DFT results

[r2SCAN] C1 V4 in I4_1/amd, #141: dip position in the reflection spectrum = 420 nm, reflectance at the dip = 56 %
[r2SCAN] F8 Na2 Pa1 Sr1 in I-4m2, #119: magnetic moment = 0.08 μB per atom
[r2SCAN] Co3Ru in I4/mmm: imaginary part of the dielectric constant due to interband transitions at 3 eV = 23, imaginary part of the dielectric constant due to interband transitions at 5 eV = 5.8
[r2SCAN+U] LaNp4O12 in P-1: La 5d orbital occupancy per atom = 1.0, band center ε_5d − E_VBM of occupied La states = -3.31 eV, La 4f orbital occupancy per atom = 0.2, band center ε_4f − E_VBM of occupied La states = -2.20 eV, Np 6d orbital occupancy per atom = 1.5, band center ε_6d − E_VBM of occupied Np states = -3.71 eV